Computed values

At the DFT-PBEsol level, Ga3AlSb2As2 [Pmm2] (+3% biaxial strain in the (100) plane, other dimensions held) shows an energy relative to the unstrained cell of 18.59 meV/atom and a mean in-plane stress, positive in tension of 3.718 GPa.
According to DFT-PBE, BaSrZr$_{2}$O$_{6}$ [P4/mmm, no. 123] (at p = 3 GPa) has a calculated smallest direct gap of 3.587 eV.
According to PBE+D3(BJ), InGa$_{3}$Se$_{3}$S [P3m1, no. 156] (ε$_{biax}$ = +2% in the (0001) plane) has a volume of 25.5 Å³/atom.
According to PBE0@PBE, WMoO$_{4}$ [Cm, no. 8] (at p = 1.5 GPa) has a calculated smallest direct gap of 2.796 eV.
According to GFN1-xTB (tight binding), 21R-SiC [R3m] (+1.6% biaxial strain in the (10-10) plane, other dimensions held) has a calculated smallest direct gap of 2.942 eV. In experiments on unstrained SiC (3C, F-43m), the smallest direct gap is 6.0 eV (298 K).
At the DFT-PBEsol level, NbO$_{2}$F [Amm2, no. 38] (remark: doubtful) shows a hole mass (harmonic mean over directions) of 2.485 m_e.
According to DFT-PBE, Li$_{4}$Sc$_{5}$Cr$_{2}$ [Pbam, no. 55] has a largest spin moment on one atom of 2.700 μB.
According to DFT-PBEsol, Ta$_{5}$CN$_{4}$ [R-3m, no. 166] (at p = 1.5 GPa) has a density of states within about 0.2 eV of the Fermi level of 0.372 states/eV per atom.
At the r2SCAN+D4 level, Mg$_{2}$ZnO$_{3}$ [P-3m1, no. 164] (uniaxially strained by +1.6% along [0001], zero transverse strain) shows a hole mass (harmonic mean over directions) of 1.101 m_e, an energy relative to the unstrained cell of 2.634 meV/atom and a uniaxial stress, positive in tension of 5.598 GPa.
According to DFT-PBE, 2H delafossite AuAlO$_{2}$ has a calculated smallest direct gap of 1.818 eV.
At the PBE+D3(BJ) level, ZnSe [P4/nmm, no. 129] (under biaxial strain of +3% in the (001) plane, other dimensions fixed) shows a calculated smallest direct gap of 1.272 eV. Experimentally, unstrained ZnSe (cubic, F-43m) has a band gap of 2.6 eV.
At the DFT (r2SCAN) level, ZrTiSe$_{4}$ [P-4m2, no. 115] (at p = 3 GPa) (remark: doubtful: the gap is so narrow that the bands may be crossed or inverted) shows a calculated smallest direct gap of 0.330 eV.
According to PBE+D3(BJ), LiOH [P4/nmm, no. 129] has an energy of formation of -1.61 eV/atom. Experimentally, LiOH (P4/nmm) has a formation enthalpy of -487.5 kJ/mol (298 K, reaction-solution calorimetry).
At the EAM (force field) level, hcp Pd [P63/mmc] shows a shear modulus (Hill average) of 34.89 GPa, a Young's modulus (Hill average) of 98.72 GPa, an elastic constant C11 of 251.6 GPa, an elastic constant C12 of 185.1 GPa, an elastic constant C13 of 151.7 GPa and an elastic constant C33 of 254.2 GPa. When Pd (Fm-3m) is measured, the shear modulus is 44.1 GPa (polycrystal, 293 K) and the Young's modulus is 123 GPa (polycrystal, 293 K).
According to DFT-PBEsol, Sn5C4Ge [R3m] (at 2.5 GPa) has a lattice constant a of 3.597 Å, a lattice constant c of 46.82 Å, a density of 6.781 g/cm³, a mean distance to the nearest neighbour of 2.215 Å, a shortest distance from Sn to its first shell of neighbours of 2.168 Å and a longest distance from Sn to its first shell of neighbours of 2.192 Å.
According to DFT-PBEsol, In2GaN3 [Cm] (-1% biaxial strain in the (010) plane) has a longest distance from In to its first shell of neighbours of 2.180 Å and a strain normal to the (010) plane of 0.860 %.